Computed values

compound, space group, experiment, method, remark, result
Ba4ZrSe6, R-3c, -, r2SCAN+rVV10, -, highest phonon frequency 224 cm-1; highest longitudinal phonon frequency at gamma 224 cm-1; mean phonon frequency 112 cm-1; Debye temperature of the mean phonon frequency 216 K; widest phonon gap 0 cm-1; zero point energy 20.9 meV/atom
ZnS (zinc sulphide), P63mc, ZnS (phase not stated): Debye temperature = 336 K (from elastic constants extrapolated to 0 K), r2SCAN, -, highest phonon frequency 343 cm-1; mean phonon frequency 213 cm-1; Debye temperature of the mean phonon frequency 409 K; widest phonon gap 63 cm-1; zero point energy 39.7 meV/atom; isochoric specific heat at 298 K 0.462 J/(g K)
BaBiSbO6, P-31c, -, r2SCAN, -, highest phonon frequency 645 cm-1; mean phonon frequency 336 cm-1; Debye temperature of the mean phonon frequency 644 K; widest phonon gap 95 cm-1; zero point energy 62.4 meV/atom; isochoric specific heat at 298 K 0.309 J/(g K)
Sr2CeIrO6, P21/c, -, r2SCAN, "may be too low, without LO-TO splitting", highest phonon frequency 703 cm-1
CaY4Si3O13, P63, -, r2SCAN, -, highest phonon frequency 1050 cm-1; mean phonon frequency 422 cm-1; Debye temperature of the mean phonon frequency 809 K; widest phonon gap 271 cm-1; zero point energy 78.4 meV/atom; isochoric specific heat at 298 K 0.540 J/(g K)
Rb3Rh2Br9, P63/mmc, -, r2SCAN+rVV10, -, highest phonon frequency 269 cm-1; mean phonon frequency 113 cm-1; Debye temperature of the mean phonon frequency 217 K; widest phonon gap 44 cm-1; zero point energy 21.1 meV/atom; isochoric specific heat at 298 K 0.286 J/(g K)
Cd2Os(CN)6, P-31m, -, r2SCAN, -, highest phonon frequency 2169 cm-1; mean phonon frequency 546 cm-1; Debye temperature of the mean phonon frequency 1047 K; widest phonon gap 1429 cm-1; zero point energy 101.5 meV/atom; isochoric specific heat at 298 K 0.457 J/(g K)
Heusler Co2TiSn, Fm-3m, -, r2SCAN, -, highest phonon frequency 284 cm-1; mean phonon frequency 195 cm-1; Debye temperature of the mean phonon frequency 374 K; widest phonon gap 0 cm-1; zero point energy 36.3 meV/atom; isochoric specific heat at 298 K 0.324 J/(g K)
Sb3AsS6, Pmc21, -, r2SCAN+rVV10, -, highest phonon frequency 371 cm-1; highest longitudinal phonon frequency at gamma 371 cm-1
K2MgV2O7, P42/mnm, -, r2SCAN, -, highest phonon frequency 1002 cm-1; mean phonon frequency 366 cm-1; Debye temperature of the mean phonon frequency 702 K; widest phonon gap 212 cm-1; zero point energy 68.1 meV/atom; isochoric specific heat at 298 K 0.712 J/(g K)
Ga3AlO6, R-3, -, r2SCAN, -, highest phonon frequency 759 cm-1; highest longitudinal phonon frequency at gamma 759 cm-1; mean phonon frequency 414 cm-1; Debye temperature of the mean phonon frequency 794 K; widest phonon gap 0 cm-1; zero point energy 77.0 meV/atom
LiRhO2, Fd-3m, -, r2SCAN, -, highest phonon frequency 621 cm-1; highest longitudinal phonon frequency at gamma 621 cm-1; mean phonon frequency 353 cm-1; Debye temperature of the mean phonon frequency 677 K; widest phonon gap 11 cm-1; zero point energy 65.7 meV/atom